Calculated properties

Si-I, substitutional Ag dopant paired with H at an interstitial site, charge -1, spin 1/2, about Cs symmetry, nucleus: Si with 3 Si at 2.32 to 2.36 Å and 1 Ag at 2.46 Å, with the most spin, mean of 2 alike; PBEsol on HSE06 geometries (remark: not fully relaxed; the isotropic part lacks core polarization); isotropic hyperfine constant a(²⁹Si): -94.5 MHz; anisotropic HF interaction constant b for ²⁹Si (defined by A∥ = a + 2b): -20.4 MHz